Computed values

Calculations on the reaction HfCp(NMe2)3 → C11H22HfN3* + H* (by C-H scission; HfCp(NMe2)3 = (cyclopentadienyl)tris(dimethylamido)hafnium) at a full inhibitor layer of diethyl sulfide (bound by Et2S → C2H5S* + C2H5*; 2.7 per nm²) on clean tungsten (110) surface (surface cell area 1.48 nm², p = 10 Pa) with transition-state theory on r2SCAN+rVV10 (remark: not checked against measurements; the inhibitors move aside, over an unknown barrier; with estimated vibrations) yield a Arrhenius activation energy of the reaction from the adsorbed state (250 °C) of 1.37 eV, a log10 of the prefactor of the reaction from the adsorbed state in s⁻¹ (250 °C) of 8.2, a log10 of the rate constant of the reaction from the adsorbed state in s⁻¹ (250 °C) of -5.0, a log10 of the reverse rate constant in s⁻¹ (250 °C) of 9.5 and a log10 of the reaction probability per collision (250 °C) of -17.6.